r2SCAN+rVV10 run on α-cristobalite SiO2(101) surface with 4.9 NH2 groups per nm², etch step (*O)SiF3 + HF(g) + NH3(g) → *OH + NH3(g) + SiF4(g) (HF breaking the last Si-O back bond, with NH3 as the proton's relay; once the site has reacted with 2 HF), 1.63 nm² cell (remark: the surface is metastable, as it has a lower form) finished: zero-point correction to the activation barrier (from an intermediate) = -0.14 eV, zero-point correction to the transition-state energy (relative to the separated reactants) = 0.13 eV, zero-point correction to the co-adsorption energy of both molecules before reaction = 0.15 eV, zero-point correction to the reaction energy (from the separated reactants to the separated products) = 0.07 eV
r2SCAN+rVV10 run on β-Si3N4 (0001) slab with 6.0 surface NH2 and 6.0 surface NH per square nanometer, etch step (*N)2(*NH)Si(NH2) + HF(g) + HF(g) → (*N)(*NH)SiF(NH2) + *NH + HF(g) (HF breaking the Si-N back bond (to *N), with a second HF as the proton's relay), 1.50 nm² cell (remark: the saddle covers only a later part of the step) finished: zero-point correction to the activation barrier (from the adsorbed state) = 0.06 eV, zero-point correction to the transition-state energy (relative to the separated reactants) = 0.22 eV
r2SCAN+rVV10 run on hydroxylated monoclinic HfO2(-111), with 2.3 terminal OH and 2.3 bridging OH per nm², reaction O-AlEt2* + H2O → O-AlEt(OH)* + C2H6 (co-reactant's ligand exchange; following O-H* + AlEt3 → O-AlEt2* + C2H6; the grafted Al is bonded to one O and one OH of the surface), 1.31 nm² cell finished: zero-point correction to the activation barrier (from the adsorbed state) = -0.09 eV, zero-point correction to the transition-state energy (relative to the separated reactants) = 0.02 eV, zero-point correction to the adsorption energy before reaction = 0.11 eV, zero-point correction to the reaction energy (from the separated reactants to the separated products) = 0.10 eV